Computed values

r2SCAN+U predicts that MnAs2F12 (space group I-42d) (remark: without LO-TO splitting) has a highest-frequency Γ mode without LO–TO splitting of 765 cm-1.
r2SCAN+rVV10 predicts that GaMg2AgTe4 (space group I-42m) (remark: without LO-TO splitting) has a highest-frequency Γ mode without LO–TO splitting of 264 cm-1.
r²SCAN gives K2ZrN6H12 (space group R-3c) (remark: without LO-TO splitting) a highest-frequency Γ mode without LO–TO splitting of 3519 cm-1.
r²SCAN gives WPdSrO6 (space group P312) (remark: without LO-TO splitting) a highest-frequency Γ mode without LO–TO splitting of 773 cm-1.
r²SCAN predicts that BaBePO4F (space group Cc) (remark: without LO-TO splitting) has a highest-frequency Γ mode without LO–TO splitting of 1116 cm-1.
r2SCAN+U predicts that W3Ca2O8 (space group Cm) (remark: without LO-TO splitting) has a highest-frequency Γ mode without LO–TO splitting of 741 cm-1.
r²SCAN predicts that Bi12SnO20 (space group I23) (remark: without LO-TO splitting) has a highest-frequency Γ mode without LO–TO splitting of 642 cm-1.
r²SCAN predicts that MnMg3H7 (space group P6_3/mmc) (remark: has imaginary modes; without LO-TO splitting) has a highest-frequency Γ mode without LO–TO splitting of 1772 cm-1.